Computed values

With r2SCAN meta-GGA, we obtain for perovskite LaLuO3 a distance from oxygen to the furthest atom in its first coordination sphere of 2.528 Å.
Calculations on IrCo2RuSi4 (space group Pmmm) (at 15 GPa) with r2SCAN meta-GGA yield a N(E) within ~0.2 eV of E_F of 0.350 states/eV per atom.